Simulation summary

Crystal  Space group  System  Functional  Remark  Result
a-Si3N4 slab terminated by NH2 (4.3 nm⁻²) and NH (4.3 nm⁻²)  -  reaction N-H* + RuCpEt(CO)2 → N-RuEt(CO)2* + CpH (RuCpEt(CO)2 = dicarbonyl(cyclopentadienyl)(ethyl)ruthenium) at a full inhibitor layer of acetylacetone (enol) (bound by Hacac + NH2* → C5H7O2* + NH3; 3.4 per nm²), 1.16 nm² surface unit cell  HSE06-D3(BJ)//r²SCAN+rVV10  not checked against measurements; from a constrained structure, not a true saddle; its edge-sharing tetrahedra may be unusually reactive; one patch of a glass that a learned potential made; the slab has a lower form  saddle-point energy relative to the isolated reactants 5.16 eV; transition-state energy relative to the adsorbed state 5.82 eV; transition-state destabilization by the inhibitor (positive if raised), inhibited minus uninhibited surface at their respective best sites 4.35 eV
freestanding (201)-oriented antipolar Pbca HfO2 thin film with a thickness of 5 cation layers  -  Miller indices referred to a 10.0 × 5.2 × 5.0 Å cell, clean surface  PBEsol on r²SCAN+rVV10 geometries  not checked against measurements; it may have no barrier to the lower form; only metastable  surface formation energy (mean of both faces) 1.61 J/m²; relative energy with the bulk monoclinic (P21/c) phase set to zero 783.8 meV per cation; absolute difference in E_vac between the top and bottom surfaces 0.28 eV
α-quartz SiO2  -  Si-site Pt, spin-polarized, total moment 2 μB at charge state 0 and 1 μB at charge state -1  DFT-r2SCAN  such energies were too low in their lab check  vertical transition energy for radiative electron capture, initial charge state 0 2.89 eV; vertical defect-to-conduction-band transition energy, initial charge -1 4.80 eV; vertical optical emission energy, defect to valence band, charge -1 before capture 1.81 eV; E_abs for hole photoemission to the valence band from q = 0 (vertical) 3.72 eV
the reaction CH* → C* + H* on Al-terminated γ-TiAl(110)  -  -  optB88-vdW//rev-vdW-DF2  the same calculation in rev-vdW-DF2 missed its lab check  E_a from the adsorbed reactant 1.19 eV
otherwise clean GaAs(111)B-2×2  -  reaction CH3* → CH3(g) (desorption of a radical) at a surface As adatom, with a bare neighbouring As atom, 1.66 nm² surface cell  r²SCAN+rVV10  -  length of the As-C bond before it breaks 1.99 Å
TaAs  I4_1md, #109  self-supporting film (orientation (001), thickness 0.59 nm), 4-atomic-layer slab, asymmetrically terminated, topmost layer Ta  DFT-r2SCAN  magnetic here, unlike the bulk, perhaps spuriously  maximum magnetic moment per atomic site 0.32 μB; min. on-site moment μ_min (negative if antiparallel to μ_max) -0.04 μB; sum of local magnetic moments per 4-atom cell 0.27 μB
the aqueous cleavage of the Al-O bond of [Al(OH)3-OSi(OH)3]⁻ (a cluster model of a silicate of Al) by HF  -  3 further explicit waters, etchant at 1 mol/L, a path on which the metal first binds the new group  ωB97M-V/C-PCM//B3LYP-D4  this method missed its lab check; in ωB97M-V/SMD it lies below a neighboring minimum, so is no barrier from that side; includes the metal's uptake of water; the metal may hold too few waters; forms with a further bridge, which can be much lower, were left out  G_rel of the 3rd TS (Al-O bond-breaking step, T = 25 °C, zero at isolated reactants) -7.0 kJ mol⁻¹
adsorbed layer of C atoms on Si-terminated NbSi2(10-12)  -  1.53 nm² surface supercell  r²SCAN+rVV10//rev-vdW-DF2  not checked against measurements; the surface itself rearranges; at best metastable in rev-vdW-DF2  integral formation energy per adsorbate at 5.9 nm⁻², CH4(g)/H2(g) references 2.32 eV; integral formation energy per adsorbate at 8.5 nm⁻², CH4(g)/H2(g) references 2.35 eV
a bilayer of MoSSe (S-Mo-Se from the bottom) on WSe2 midway between AbA BaB and AbA CbC stacking  -  sites lettered from the bottom, anions in capitals, strained to a common lattice  DFT (LDA)  not checked against measurements  relative stacking energy (AbA BaB set to zero) 29.16 meV per unit cell; interlayer gap Δz between the interfacial atomic planes 3.132 Å; electrostatic potential difference (vacuum above minus vacuum below) 562.8 mV
amorphous InGaZnO4 of low density (4.75 g/cm³)  -  11 non-hydroxyl O atoms (those within 4 Å of the defect) at interstitial H (charge +1; as a hydroxyl; nearest metals Zn at 2.5 Å, In at 2.6 Å, Ga at 2.6 Å, Zn at 2.6 Å and Zn at 2.8 Å)  DFT-r2SCAN  not checked against measurements; a learned potential made the glass; includes a lasting rearrangement of the glass; without the cell's charged background, about 0.2 eV higher per unit of positive charge  site-averaged initial-state O 1s CLBE shift relative to the same sites without the defect -0.22 eV
reaction SiF2(NCO)(g) → SiF(NCO)(g) + F(g)  -  -  r²SCAN-D4//ωB97X-D3(BJ)  not checked against measurements  energy required to break the bond at T = 0 K 4.92 eV
CF2 on Si(111) terminated by one CH3 group per surface Si atom  -  coverage 0.87 per nm², reacted: C2H3F2 (with CH3 from the surface, on Si)  RPBE-D3//r²SCAN+rVV10  not checked against measurements; other products may be lower  ΔE_ads, reactive, from the gas phase (exothermic < 0) -1.70 eV
Sc,Nb-codoped polar orthorhombic ZrO2 (Pca2₁) with 6.25% Sc and 6.25% Nb on the cation sites  -  zero stress, single Zr28Sc2Nb2O64 SQS, single domain, axis 1 ∥ long axis, axis 3 ∥ P (fluorite reference)  DFT-PBEsol  not checked against measurements  elastic stiffness constant C11 353 GPa; elastic stiffness constant C22 370 GPa; elastic stiffness constant C33 360 GPa; elastic stiffness constant C23 123 GPa; elastic stiffness constant C13 106 GPa; elastic stiffness constant C12 139 GPa
adsorbate-free Ru(0001)  -  etch step SF6(g) → 3 F (each on 1 Ru) + SF3 (near the surface, with no covalent bond to it), where the SF3 is held as a cation (SF6 breaking its S-F bond), surface unit cell of 1.01 nm²  rev-vdW-DF2//r²SCAN+rVV10  not checked against measurements  intrinsic barrier from the adsorbed state 0.08 eV; ΔE_TS (relative to the separated reactants) -0.10 eV; energy barrier for the back reaction 2.70 eV; effective barrier, defined as the largest rise from any state to a later state 0.08 eV
otherwise H-passivated 4H-SiC(000-1) surface with bilayer-high steps  -  reaction SiHCl3(g) → SiCl3* + H* (dissociative adsorption) at two neighbouring atoms of a step's edge (bare Si and bare Si), surface cell area 2.62 nm²  transition-state theory on r²SCAN+rVV10  this method missed its lab check on barriers; a barrierless path may exist; a spin crossing wasn't calculated; a structure isn't fully relaxed; its electronic state is in doubt  log10(rate/s⁻¹) per free site from the gas at 1 Torr, 1100 °C 3.8; log10(rate/s⁻¹) per free site from the gas at 1 Torr, 1350 °C 3.7; log10(rate/s⁻¹) per free site from the gas at 1 Torr, 1600 °C 3.7
CH3C(CH2)CH2 adsorbed on Mo/N-terminated β-Mo2N(001)  -  -  rev-vdW-DF2  this method missed its lab check  formation energy relative to CH4(g) and H2(g) 1.95 eV